tetragonal RhNi (I4_1/amd, No. 141)
functional: r²SCAN
atomic volume: 12.4 Å3/atom

NbBr5 (P63/mmc)
functional: HSE06+D3
net magnetization: 0.00 μ_B/atom

rhombohedral Y3CaRb3Se7 (R3m, No. 160)
functional: r²SCAN+rVV10
atomic volume: 29.8 Å3/atom

cubic Sn4BeCs2 (F-43m, No. 216)
functional: r²SCAN
E_form: -0.11 eV atom⁻¹